Computed values

With r²SCAN+rVV10, we obtain for a surface Mg atom (bonded to 5 O; 2.2 Å below the adsorbate-free surface's top heavy atom) beside intact adsorbed ZrCp(NMe2)3 on clean MgO(100) (coverage 0.71 per nm²) (remark: a bond of the surface opens) a smallest bonded Mg–O distance of 2.05 angstrom and a longest Mg-O bond distance of 2.08 angstrom.